We ran BEEF-vdW on rev-vdW-DF2 geometries on an ordered monolayer of the carboxylic acid C11H5F17O2 (R-COOH → RCOO* + ½ H2, R = 1H,1H,2H,2H-perfluorodecyl) on clean Pt(111) (3 molecules/nm², 1 per cell) (remark: not checked against measurements) and found that its reaction energy per molecule (from the uncoated surface and the gas, negative if favourable) is -0.74 eV and its work function of the uncoated surface is 5.92 eV.
When an ordered monolayer of the thiol C7H8S (R-SH → RS* + ½ H2, R = benzyl) on clean Ta(110) (4.35 molecules/nm², 2 per cell) is calculated with BEEF-vdW on rev-vdW-DF2 geometries (remark: not checked against measurements; a packing with broken molecules is lower, so the layer may not last), the reaction energy per molecule (from the uncoated surface and the gas, negative if favourable) is -2.58 eV.
When an ordered monolayer of the aminosilane C16H37NSi (O-H* + R-SiMe2(NMe2) → O-SiMe2R* + HNMe2, R = dodecyl) on hydroxylated rutile SnO2(110), with 4.7 terminal OH and 4.7 bridging OH per nm² (3.11 molecules/nm², 2 per cell) is calculated with r2SCAN+rVV10 on rev-vdW-DF2 geometries (remark: not checked against measurements; sensitive to the slab's thickness), the reaction energy per molecule (from the uncoated surface and the gas, negative if favourable) is -1.21 eV.
When an ordered monolayer of the thiol C11H22S (R-SH → RS* + H*, R = undec-10-enyl, H* on a surface anion) on bare GaN(10-10) (2.43 molecules per nm², 2 per cell) is calculated with r2SCAN+rVV10 on rev-vdW-DF2 geometries (remark: not checked against measurements), the reaction energy per molecule (from the uncoated surface and the gas, negative if favourable) is -3.67 eV.
When an ordered monolayer of the phosphonic acid C8H19O3P (R-PO(OH)2 → RPO3H* + H*, R = octyl, H* on a surface anion) on uncoated RuO2(110) substrate (3.4 molecules/nm², 2 per cell) is calculated with rev-vdW-DF2 (remark: not checked against measurements; r2SCAN+rVV10's magnetism here may be an artefact; without spin, though the layer may be magnetic), the reaction energy per molecule (from the uncoated surface and the gas, negative if favourable) is -3.60 eV and the reaction energy per area (from the uncoated surface and the gas, negative if favourable) is -12.2 eV/nm².
We ran optB88-vdW on rev-vdW-DF2 geometries on an ordered monolayer of the carboxylic acid C5H10O2 (R-COOH → RCOO* + H*, R = butyl, H* on a surface anion) on clean wurtzite ZnO(10-10) (2.98 molecules/nm², 1 per cell) (remark: not checked against measurements) and found that its reaction energy per molecule (from the uncoated surface and the gas, negative if favourable) is -2.87 eV.
We ran BEEF-vdW on rev-vdW-DF2 geometries on an ordered monolayer of the carboxylic acid C7H6O2 (R-COOH → RCOO* + ½ H2, R = phenyl) on bare Al(111) (4.84 molecules per nm², 2 per cell) (remark: not checked against measurements; a thicker slab binds a little more weakly) and found that its reaction energy per molecule (from the uncoated surface and the gas, negative if favourable) is -1.89 eV.
When an ordered monolayer of the silanetriol C11H27NO3Si (O-H* + R-Si(OH)3 → O-Si(OH)2R* + H2O, R = 11-aminoundecyl) on (0001) face of α-quartz (SiO2) carrying 9.7 geminal silanol groups per square nanometre (4.87 molecules/nm², 1 per cell) is calculated with BEEF-vdW on rev-vdW-DF2 geometries (remark: not checked against measurements; the silanes aren't cross-linked; includes a rearrangement of the surface), the reaction energy per molecule (from the uncoated surface and the gas, negative if favourable) is -0.73 eV.